DFT results

Q: What does phonons at Γ and the response to a field (r²SCAN) give for Pb4ZrTi3O12 (space group I4mm) (temperature: 300, bands: hse06, carriers: holes, doping: 19)?
A: The low-frequency dielectric constant used as input to AMSET is 73.1 and the effective polar phonon frequency in energy units is 57 meV.

Task: estimate the phonons at Γ and the response to a field (r²SCAN) result for MgZn5O6 (space group Cm) (temperature: 300, bands: hse06, carriers: electrons, doping: 19).
Answer: low-frequency dielectric constant used as input to AMSET 8.4 and effective polar phonon frequency in energy units 71 meV

Q: What does phonons at Γ and the response to a field (r²SCAN+rVV10) give for As1 Ga2 In1 Te3 (space group Cm) (temperature: 300, bands: hse06, carriers: holes, doping: 19)?
A: The low-frequency dielectric constant used as input to AMSET is 13.7 and the effective polar phonon frequency in energy units is 22 meV.

Task: estimate the phonons at Γ and the response to a field (r²SCAN+rVV10) result for Bi1 Na1 Te2 (space group R-3m) (temperature: 600, carriers: holes, doping: 19).
Answer: low-frequency dielectric constant used as input to AMSET 42.0 and effective polar phonon frequency in energy units 18 meV

Q: What does phonons at Γ and the response to a field (r²SCAN+D4) give for Bi2 S3 (space group R-3m) (temperature: 300, bands: hse06, carriers: electrons, doping: 19)?
A: The low-frequency dielectric constant used as input to AMSET is 56.0 and the effective polar phonon frequency in energy units is 32 meV.

Task: estimate the phonons at Γ and the response to a field (r²SCAN+rVV10) result for 1T-SnSe2 (space group P-3m1).
Answer: low-frequency dielectric constant used as input to AMSET 16.6 and effective polar phonon frequency in energy units 27 meV

Q: What does phonons at Γ and the response to a field (r²SCAN) give for In1 O6 Ta1 Ti1 (space group Pc)?
A: The low-frequency dielectric constant used as input to AMSET is 25.5 and the effective polar phonon frequency in energy units is 70 meV.

Q: What does phonons at Γ and the response to a field (r²SCAN) give for rhombohedral BaTiO3 (space group R3m) (temperature: 300, bands: hse06, carriers: holes, doping: 19)?
A: The low-frequency dielectric constant used as input to AMSET is 38.8 and the effective polar phonon frequency in energy units is 79 meV.